DFT results

According to r²SCAN+rVV10, Cu3Au(111) deposited on Mo-terminated molybdenum diboride (0001) (rhombohedral molybdenum diboride type) has an interface separation energy of 3.71 J m-2, a metal–substrate work of adhesion W_a (not exceeding 2σ_metal) of 3.26 J m-2, an angle of contact of 0 deg and a metal–substrate distance of 2.14 Å.

According to DFT (r2SCAN), HfRh on 6H-SiC(000-1) has an interfacial energy of 1.34 J m-2.

According to r²SCAN+rVV10 with HSE06 band edges, a bilayer with In2Se3-up on top of tin selenide (remark: unreliable, as it has next to no gap) has a ΔE_c (In2Se3-up relative to SnSe) of -1.544 eV.